Computed values

- rhombohedral Sr4Pb4S4Te3Se (space group R3m): LC-ωPBE (remark: doubtful: it includes the strain energy of another functional's geometry) ΔH_mix relative to SrPbSSe (R3m) and SrPbSTe (R3m) 9.398 meV atom⁻¹
- Sr2Pb2S2TeSe (space group Pm): AM05 (remark: doubtful: it includes the strain energy of another functional's geometry) ΔH_mix relative to SrPbSSe (R3m) and SrPbSTe (R3m) 11.81 meV atom⁻¹